Formula & Case & Theory & Remark & E_des(etch product) [eV] \\
\hline
α-Al₂O₃(0001) slab with a fluorinated surface holding 10.2 F per nm² & reaction AlCl3* → Al vacancy + AlCl3(g) at a top Al atom (originally bonded to 3 F and 3 O), rebuilt surface, 1.37 nm² simulation cell & ωB97M-V//r2SCAN+rVV10 & not checked against measurements; a state may be metastable; the starting site has a lower form; the surface has many rebuilt forms, and lower ones may exist & 4.33 \\